bare W(110), C atom (in C2H5; bonded to 2 H and C, and to 3 W of the surface) of reacted ZnEt2 (split into C2H5Zn (on W) and C2H5 (on W)), coverage 0.88 per nm²; PBEsol ΔSCF on r²SCAN+rVV10 geometries (remark: not checked against measurements; other products may be lower); core-level C 1s binding-energy shift (relative to C bonded to 2 H, C and Zn in gaseous ZnEt2, after adding the adsorbate-free surface's work function) 0.24 eV
clean TiN(100), C atom (in C5H2F5O2; bonded to 2 F and C) of reacted hexafluoroacetylacetone (enol) (split into C5H2F5O2 (on Ti) and F (on Ti)), areal coverage of 0.86 per square nanometer; r²SCAN ΔSCF on r²SCAN+rVV10 geometries (remark: not checked against measurements; other products may be lower); core-level C 1s binding-energy shift (relative to C bonded to 3 F and C in gaseous Hhfac, 1.34, 1.34, 1.34 and 1.52 Å from its heavy neighbours, after adding the adsorbate-free surface's work function) -7.65 eV; initial-state part of the C 1s shift (relative to C bonded to 3 F and C in gaseous Hhfac, 1.34, 1.34, 1.34 and 1.52 Å from its heavy neighbours, after adding the adsorbate-free surface's work function) -4.04 eV; final-state (screening) part of the C 1s shift (relative to C bonded to 3 F and C in gaseous Hhfac, 1.34, 1.34, 1.34 and 1.52 Å from its heavy neighbours, after adding the adsorbate-free surface's work function) -3.61 eV
amorphous Si3N4 (NH2: 4.3 nm⁻², NH: 4.3 nm⁻²), C atom (in C9H10O2Ru; bonded to H, 2 C and Ru; one of 5 alike) of reacted RuCpEt(CO)2 (inserted into a surface Si-N bond), areal coverage of 0.86 per square nanometer; HSE06 ΔSCF on r²SCAN+rVV10 geometries (remark: not checked against measurements; one small patch, and a learned potential made the glass; the surface is metastable, as it has a lower form; other products may be lower); core-level C 1s binding-energy shift (relative to C bonded to H, 2 C and Ru in gaseous RuCpEt(CO)2) -2.26 eV
clean (0001)-oriented α-Al2O3 surface, C atom (bonded to 3 H and N; C-N 1.47 Å; one of 5 alike) of intact adsorbed ZrCp(NMe2)3, areal coverage of 0.73 per square nanometer; HSE06 ΔSCF on r²SCAN+rVV10 geometries (remark: not checked against measurements; partly dissociated, with a bond stretched by over 18%; at best metastable, as a reacted form is lower); shift in C 1s binding energy from that of C bonded to 3 H and N in tris(dimethylamido)cyclopentadienylzirconium vapour -0.33 eV